First-principles data

α-cristobalite SiO2(101) with 4.9 single silanols per nm², band of the O-H stretch of OH bonded to Si (one mode per cell) at the reacting site before the step In-O-H* + HfCl4 → In-O-HfCl3* + HCl (earlier: InMe3 binds at O-H and loses Me as CH4, then H2O replaces the grafted group's Me with OH, releasing CH4 (twice)), 1.6 nm² cell by PBEsol (remark: not checked against measurements) => infrared intensity (per cell, field normal to the surface) 0.6 km/mol